At the r²SCAN+SOC level, Zn-site Sb (site 1 of 4) in trigonal Hg2Zn4SeTe5 (space group #156) (substituted fraction x = 1/12) (remark: doubtful) shows a substitutional energy of 2.70 eV.
At the r²SCAN+SOC level, Al substituting for In in Sr3Ag9In2 (space group C2/m) (1 in 4) shows a substitutional energy of 0.39 eV.
According to r²SCAN+rVV10, Pd-site As in L12 TiPd3 (space group #221) (substituted fraction x = 1/24) has a substitutional energy of 1.95 eV.
At the SevenNet-l3i5 (machine-learned potential) level, S substituting for O in Sr5Bi2O2 (space group P4/mmm) (1 in 8) shows a substitutional energy of 1.83 eV.
At the r²SCAN+rVV10 level, Ru-site Mn in B20 RuGe (space group #198) (substituted fraction x = 1/16) shows a substitutional energy of 0.06 eV.
At the r2SCAN level, Hg substituting for Zn in Sc3Cu2Zn (space group P4/mmm) (1 in 4) shows a substitutional energy of -0.17 eV.
At the TM level, Hf-site Sb in cubic hafnium pyrovanadate (space group #205) (substituted fraction x = 1/4) (remark: doubtful: it includes the strain energy of another functional's geometry) shows a substitutional energy of 7.15 eV.
At the r2SCAN level, Cd substituting for Al (next to 3 As and 1 P) in Al2BPAs2 (space group P3m1) (1 in 8) shows a substitutional energy of 1.83 eV.
At the HSE06 level, Ag-site Pt (next to 11 Ag and 1 Al) in monoclinic Ag6Al (space group #12) (substituted fraction x = 1/24) shows a substitutional energy of -0.51 eV.
According to PBEsol, Sn-site Au in LiNbO3-type zinc metastannate (space group #161) (substituted fraction x = 1/8) has a substitutional energy of 6.34 eV.
At the PBEsol level, Al-site Pb in Rh2O3(II)-type alumina (substituted fraction x = 1/16) (remark: doubtful: the cell isn't fully relaxed) shows a substitutional energy of 7.91 eV.
At the MACE-MPA-0 (machine-learned potential) level, vanadium-site Mn in trigonal vanadium ditelluride (space group #164) (substituted fraction x = 1/9) (remark: doubtful: it includes the strain energy of another functional's geometry) shows a substitutional energy of -0.46 eV.
At the r2SCAN level, Ta-site Nb in cubic Ta3Al (space group #223) (substituted fraction x = 1/24) shows a substitutional energy of -0.11 eV.
According to HSE06, Sb-site Bi in orthorhombic Sc4SbTe3 (space group #65) (substituted fraction x = 1/4) (remark: doubtful: it includes the strain energy of another functional's geometry) has a substitutional energy of 0.72 eV.
According to BEEF-vdW, Mo substituting for Nb (next to 4 Ge, 4 Nb, 4 Ni and 1 Si) in Nb2Ni2GeSi (space group P4mm) (1 in 8) has a substitutional energy of 0.72 eV.
At the MACE-MPA-0 (machine-learned potential) level, Hf-site Ti (site 3 of 3) in triclinic Hf5N2 (space group #2) (substituted fraction x = 1/20) shows a substitutional energy of 0.12 eV.
According to PBEsol, Al-site In (next to 6 Al, 3 Cu and 3 W) in trigonal ordered W0.5Mo0.5CuAl4 (space group #149) (substituted fraction x = 1/24) has a substitutional energy of 0.97 eV.
At the HSE06 level, Cl-site Se (site 1 of 6) in monoclinic KTcCl3 (space group #9) (substituted fraction x = 1/24) shows a substitutional energy of 1.48 eV.
At the r2SCAN level, Se-site Te in hexagonal Hf4AlC2Se (space group #187) (substituted fraction x = 1/4) shows a substitutional energy of 1.99 eV.
According to MS-PBEl, Pd-site Hf in kotulskite (palladium monotelluride) (substituted fraction x = 1/16) (remark: doubtful: it includes the strain energy of another functional's geometry) has a substitutional energy of -0.22 eV.
According to SevenNet-0 (machine-learned potential), Hf substituting for Zr (site 2 of 2) in Zr2WMoS8 (space group Pm) (1 in 8) (remark: doubtful: it includes the strain energy of another functional's geometry) has a substitutional energy of -0.11 eV.
At the r²SCAN+SOC level, Au-site Pd in cubic Nb6RhAu (space group #200) (substituted fraction x = 1/4) shows a substitutional energy of -0.01 eV.
According to PBEsol, Sn-site W in A15 Ta3Sn (substituted fraction x = 1/8) has a substitutional energy of -0.18 eV.
According to PET-OMAD-S (machine-learned potential), N-site Se (next to 2 Ti and 2 Zr) in orthorhombic ZrTi2N4 (space group #63) (substituted fraction x = 1/24) has a substitutional energy of 2.33 eV.
According to r2SCAN, Te-site Sb in tetragonal NiIn2Te4 (space group #82) (substituted fraction x = 1/20) has a substitutional energy of 0.65 eV.
According to r2SCAN, S-site Sb (3-fold site) in monoclinic Cs2PbZn2S4 (space group #12) (substituted fraction x = 1/12) has a substitutional energy of 2.68 eV.
At the r²SCAN+rVV10 level, Sn-site Ru in stannite-type Cu2HgSnSe4 (substituted fraction x = 1/5) shows a substitutional energy of 1.50 eV.
According to r²SCAN+rVV10, O-site S (site 4 of 4) in orthorhombic SrVSi2O7 (space group #63) (substituted fraction x = 1/28) (remark: doubtful: it includes the strain energy of another functional's geometry) has a substitutional energy of 4.14 eV.
According to SevenNet-l3i5 (machine-learned potential), Cr-site Sb in tetragonal LaCr2Si2C (space group #123) (substituted fraction x = 1/8) has a substitutional energy of 3.59 eV.
At the HSE06 level, Ba-site Ca (18-fold site) in orthorhombic Ba3Ir4Ge16 (space group #69) (substituted fraction x = 1/6) shows a substitutional energy of 0.78 eV.
At the PBEsol level, Ga-site Pb in trigonal Ba2Mg6Ga3 (space group #157) (substituted fraction x = 1/9) shows a substitutional energy of -0.42 eV.
At the r²SCAN+SOC level, Au-site Li in trigonal YAuSi (space group #157) (substituted fraction x = 1/9) shows a substitutional energy of 0.26 eV.